cubic spinel zinc germanate | r2SCAN | formation energy -1.71 eV per atom
ZnSrCl₄ [I4₁/a], at 300 kelvin | r2SCAN+rVV10 | frequency below which heat is carried in 100 nm grains (50%) 46 cm-1 | frequency below which heat is carried in 100 nm grains (90%) 132 cm-1
Zr₅CN₄ [R3̄m] | r2SCAN | plasma energy 7.1 eV | root mean square Fermi speed 0.90 ×10⁶ m/s | states of both spins at Fermi level 0.30 per eV per atom | electron phonon coupling lambda 0.72 | transport electron phonon coupling 0.90 | phonon energy below which half of the transport coupling lies 26 meV
Al₂BaSe₂S₂ [Cccm], at 300 kelvin | r2SCAN+rVV10 | frequency below which heat is carried (50%) 42 cm-1 | frequency below which heat is carried (90%) 157 cm-1